Simulation summary

Task: estimate the PBEsol result for AcRbTe2 (No. 194).
Answer: calculated band gap 1.8 eV

Q: What does optB86b-vdW give for Al5As4N (No. 44) (cell parameters taken from Ga5NAs4)?
A: The density of states within about 0.2 eV of the Fermi level is 0.011 states/eV per atom.

Task: estimate the HISS+SOC result for PbGeO4 (P21/c) (remark: doubtful: the cell and its end members may not have kept one structure).
Answer: energy of mixing from PbO2 and GeO2 in the Pa-3 structure 3.861 meV/atom

Q: What does HSE06 give for Bi2Ti4O11 (C2/m) (-0.5% uniaxial strain along [010])?
A: The longest distance from Ti to its first shell of neighbours is 2.281 Å and the mean transverse strain is 0.207 %.

Q: What does HSE06 give for Y2BiO2 (I4/mmm) (+1.5% uniaxial strain along [100]) (remark: doubtful)?
A: The energy relative to the unstrained cell is 0.606 meV/atom.

Task: estimate the optB88-vdW result for AlCuGaRu (No. 216) (cell parameters taken from RuPdGaAl).
Answer: density of states within about 0.2 eV of the Fermi level 0.468 states/eV per atom and mean Fermi velocity 6.203 10⁵ m/s

Task: estimate the HSE06 result for Ca4Sc6O13 (I-43m) (remark: without LO-TO splitting).
Answer: highest zone-center phonon 702 cm-1

Q: What does r2SCAN give for BrF2IRb2 (No. 63)?
A: The electron effective mass is 1.02 m_e.

Task: estimate the PBEsol result for Heusler HfPd2Sn (No. 225).
Answer: density of states within about 0.2 eV of the Fermi level 0.401 states/eV per atom and mean Fermi velocity 5.239 10⁵ m/s

Task: estimate the PET-MAD-S 1.6 (machine-learned potential) result for CuSnSrZn2 (No. 44).
Answer: bulk modulus 55 GPa

Task: estimate the MACE-MPA-0 (machine-learned potential) result for B3KS5 (No. 1).
Answer: bulk modulus 26 GPa

Task: estimate the r2SCAN result for AcNa2S4Y (No. 10).
Answer: formation energy -2.1 eV/atom

Q: What does HSE06+D3 give for CuAu-ordered AlCuSe2 (-1.6% axial strain in the [110] direction) (remark: doubtful: the cell may not be fully relaxed)?
A: The lowest optical phonon at the zone centre (negative if imaginary) is 65.07 cm⁻¹.

Q: What does r2SCAN+SOC give for GeIrTi (No. 187) (+1.5% axial strain in the [0001] direction)?
A: The volume is 15 Å³/atom.

Task: estimate the LDA result for antiperovskite Co4N (+1.6% (001) biaxial strain).
Answer: magnetic moment 1.2 μB/atom

Task: estimate the r2SCAN+SOC result for PtS3SeTa (No. 156) (remark: doubtful: it includes the strain energy of another functional's geometry).
Answer: formation energy -0.8 eV/atom

Task: estimate the HSE06 result for AgAsO4Sr (No. 63).
Answer: lowest optical phonon at the zone centre (negative if imaginary) 36.60 cm⁻¹

Task: estimate the LAK result for Al4CaRhSi2 (No. 123).
Answer: density of states within about 0.2 eV of the Fermi level 0.173 states/eV per atom

Task: estimate the HISS result for Al6Hf2Y (No. 191).
Answer: volume 18 Å³/atom

Task: estimate the LDA result for AgGa4InS2Se4Te2 (No. 3).
Answer: energy of mixing from AgInGa4S4Se4 and AgInGa4Te4Se4 in the P-42m structure -1.544 meV/atom

Q: What does r2SCAN give for Hg3CdS4 (P-43m)?
A: The volume is 26 Å³/atom.

Task: estimate the r2SCAN+D4 result for AgCsO2 (No. 15) (remark: doubtful).
Answer: electron effective mass 2.31 m_e

Q: What does rVV10 give for Lu2S3 (No. 62)?
A: The lowest optical phonon at the zone centre (negative if imaginary) is 42.81 cm⁻¹.

Task: estimate the PBEsol result for BaI6Rb2Sr (No. 146).
Answer: electron effective mass 0.33 m_e